First-principles data

1. wolframite InTaO4: PBEsol with ACBN0's U's average ACBN0 Hubbard U on the p orbitals of the most electronegative anion 8.4 eV
2. (HNO3)(XeF2) [#62]: PBEsol with ACBN0's U's average ACBN0 Hubbard U on the p orbitals of the most electronegative anion 5.1 eV
3. Cr2UO6 [#162]: PBEsol with ACBN0's U's average ACBN0 Hubbard U on the p orbitals of the most electronegative anion 7.0 eV